Computed values

At the PET-MAD, on structures that it relaxed and DFT didn't level, the (010) surface of TiGaSi [Cmcm] (remark: on the Ti side of (010), C next to Si and Ti, O to Ti) shows a MLIP activation barrier Ea for dissociation of adsorbed CO at MLIP-optimized geometries of 1.42 eV, a CO dissociation TS energy from a machine-learning potential on structures it optimized of -0.44 eV and an E_ads(dissociated CO, adjacent fragments, MLIP//MLIP) of -2.61 eV.